Computed values

VSbS4 (space group C2/m); HSE; calculated band gap energy Eg of the free-standing monolayer 1.52 eV
Pt2IrTe6 (space group C2/m); r²SCAN+rVV10; exfoliation energy (E_exf) 28.8 meV Å⁻²; E_exfoliation 131 meV/atom; exfoliation energy for a more favorable stacking order 38.8 meV Å⁻²; density of states D(EF) of the free-standing layer 0.40 per eV per atom; work function of the layer 5.06 eV
orthorhombic InSbS3 (space group Pnma, #62), vacancy on the In sublattice (VIn); HSE (remark: further charges may be stable); (3+/1+) transition level above the valence band 0.62 eV; (3+/1+) transition level below the conduction band 1.52 eV; (1+/3−) transition level above the valence band 1.28 eV; (1+/3−) transition level below the conduction band 0.87 eV
YCuS2 (space group P212121), (010) surface, ending in S over S; r²SCAN; isotropic surface stress f (tensile positive) 1.1 N/m
Aurivillius-phase W2Bi2O9 (space group Pbcn, #60), O self-interstitial (O(i)); r²SCAN with HSE06 band edges (remark: further charges may be stable); (2+/1+) double donor level above the valence band 0.74 eV; (2+/1+) double donor level below the conduction band 2.83 eV; (1+/0) donor level above the valence band 1.17 eV; (1+/0) donor level below the conduction band 2.40 eV; (0/2−) transition level above the valence band 2.08 eV; (0/2−) transition level below the conduction band 1.49 eV
triclinic Gd2ZnS2O14Te2 (space group P-1, #2), (001) surface, terminated by half a layer of Zn over O; r²SCAN; out-of-plane displacement of outer zinc atoms (positive away from the slab centre) -0.58 Å
CuPt2F12 (space group P-1), (011) surface, ending in F over F and F; r²SCAN+rVV10; vacuum work function 8.9 eV
Pt6B (space group C2/c), (001) surface, ending in 3 Pt over B; r²SCAN; E_surf 1.6 J/m^2
orthorhombic SrSbF5 (space group Pbcm, #57), (011) surface, terminated by F over 2 F, from the bulk band edges; HSE; E_vac − E_CBM 1.6 eV
zinc-blende MgSe (space group F-43m), Cu on Mg's site; r²SCAN+rVV10 with HSE06 band edges; zero-phonon line energy E_ZPL for capture of an electron by the defect with charge 0 2.02 eV; relaxation energy for electron capture in charge state 0 0.30 eV; ⟨ħω⟩ (e⁻ capture, initial q = 0) 36 meV; lower-bound estimate of the Huang–Rhys parameter S for electron trapping in charge state 0 8.4; classical barrier for nonradiative electron capture in the 0 charge state 2.48 eV; PL peak position for radiative electron capture by the 0 charge state 1.72 eV
ordered zinc-blende In0.5Ga0.5As, diffusion of interstitial Pt, q=+1, unpaired electrons: 1; RPA+ on HSE06's orbitals (remark: The search reached its limit of time before it had tried every likely hop, so a lower path is likelier than usual; The program warned of gap_may_close and lost_moment); migration energy (at least along the [1 -1 0] direction) 0.70 eV
monoclinic HfO2 (space group P21/c), Mg on Hf's site next to Sc on Hf's site; HSE; (0/1−) acceptor level above the valence band 0.99 eV; (0/1−) acceptor level below the conduction band 4.70 eV; (1−/3−) transition level above the valence band 1.65 eV; (1−/3−) transition level below the conduction band 4.04 eV